Relaxed structures from a DFT study of the aqueous cleavage of the Ti-N bond of Ti(OH)3-NHTi(OH)3 (a cluster model of the oxidised surface of a nitride of Ti) by NH3; 3 further explicit waters

They can include metastable forms and fragments. Learned potentials proposed many of the starting structures.

An intermediate (16 H, 2 N, 9 O and 2 Ti atoms, singlet), relaxed in B3LYP-D4 in a continuum of water:
29
pbc="F F F"
O 1.504 0.021 -2.498
Ti 1.803 -1.209 -1.065
O 2.862 0.018 -0.027
O 2.508 -2.535 -1.793
N -0.266 -1.295 -0.642
Ti -1.012 -0.265 1.09
O -2.162 1.217 -0.682
O -0.149 -1.102 2.24
O -2.721 -1.026 1.094
N -1.717 1.448 2.314
O 1.823 -2.352 0.893
O 0.549 1.253 0.676
O 0.113 2.153 -1.843
H -2.684 0.656 -1.274
H 3.479 -0.315 0.64
H 1.595 -3.288 0.789
H -0.793 -0.971 -1.458
H 1.614 -0.257 -3.418
H 0.417 1.745 -0.173
H -2.926 -1.752 1.702
H -2.175 2.147 1.724
H -0.95 1.92 2.799
H -2.397 1.164 3.024
H 0.666 1.403 -2.216
H 1.146 -1.974 1.514
H -0.552 -2.27 -0.502
H 1.465 0.874 0.597
H -1.463 1.617 -1.249
H 0.42 2.973 -2.256

The products' complex (16 H, 2 N, 9 O and 2 Ti atoms, singlet), relaxed in B3LYP-D4 in a continuum of water:
29
pbc="F F F"
O 3.154 0.1 1.882
Ti 2.154 -0.567 0.737
O 0.719 -1.37 -1.166
O 0.675 -1.256 1.817
N 3.141 0.412 -1.03
Ti -2.511 0.214 0.179
O -1.511 1.229 1.48
O -4.144 0.047 0.417
O -1.842 -0.581 -1.412
N -2.658 2.108 -0.938
O -1.795 -1.45 1.287
O 0.878 1.208 0.378
O 3.021 -2.19 0.27
H 0.002 1.259 0.871
H 0.722 -2.338 -1.171
H 0.757 -1.117 2.772
H 2.67 0.161 -1.903
H -1.852 2.049 1.866
H -3.226 2.016 -1.784
H -2.411 -1 -2.074
H -3.07 2.863 -0.383
H -1.733 2.432 -1.235
H 4.11 0.095 -1.115
H -0.782 -1.401 1.496
H -1.956 -2.318 0.887
H 3.168 1.433 -0.983
H 0.668 1.442 -0.539
H 3.886 -2.368 0.665
H -0.234 -1.11 -1.27

The reactants' complex (16 H, 2 N, 9 O and 2 Ti atoms, singlet), relaxed in B3LYP-D4 in a continuum of water:
29
pbc="F F F"
O -1.516 0.68 -1.993
Ti -1.774 -0.345 -0.679
O -3.637 -0.597 -0.658
O -0.639 -1.811 -1.15
N -0.995 0.902 0.789
Ti 0.975 0.452 1.566
O 0.152 -0.975 2.56
O 1.35 1.631 2.668
O 2.57 -0.549 1.111
N 2.075 -1.481 -1.447
O -0.11 2.914 -1.843
O -2.006 -1.741 1.257
O 1.448 1.435 -0.309
H -1.228 -1.529 1.852
H -4.159 -0.143 -1.336
H -0.742 -2.569 -0.554
H -1.012 1.871 0.46
H 0.034 -0.861 3.514
H 1.028 -1.623 -1.409
H 3.432 -0.122 1.227
H 2.302 -0.775 -2.153
H 2.387 -1.146 -0.496
H 2.541 -2.36 -1.689
H -0.722 2.129 -1.963
H -0.636 3.583 -1.379
H -1.603 0.873 1.612
H -2.799 -1.538 1.775
H 2.381 1.609 -0.498
H 0.901 2.088 -0.837

The reactants' complex (16 H, 2 N, 9 O and 2 Ti atoms, singlet), relaxed in B3LYP-D4 in a continuum of water:
29
pbc="F F F"
O -0.392 -1.325 -0.971
Ti -0.957 0.1 -1.66
O 0.561 0.668 -2.677
O -2.095 -0.189 -3.161
N -0.607 1.662 -0.232
Ti -0.097 0.995 1.713
O 1.715 0.697 1.087
O -0.044 2.313 2.713
O -1.935 0.297 1.83
N 2.656 -0.344 -1.22
O 0.707 -2.575 1.112
O -2.832 0.2 -0.552
O 0.372 -0.728 2.977
H -2.602 0.201 0.444
H 1.972 0.049 -1.915
H -2.88 -0.75 -3.082
H 0.149 2.256 -0.58
H 2.402 1.213 1.533
H 2.619 -1.367 -1.241
H -2.514 0.72 2.48
H 0.572 1.548 -3.082
H 2.355 0.013 -0.264
H 3.609 -0.037 -1.435
H 0.316 -2.12 0.311
H 1.642 -2.71 0.897
H -1.433 2.265 -0.176
H -3.421 -0.554 -0.71
H 0.544 -1.491 2.344
H -0.383 -1.005 3.52
